First-principles data

## SnGe6Si (Cm, monoclinic), neutral Sn vacancy defect (Vac_Sn) (next to 2 Ge and 2 Si), supercell of 32 atoms
GFN1-xTB (tight binding) results
electronic density of states near the Fermi level (within about 0.4 eV): 0.250 states/eV per atom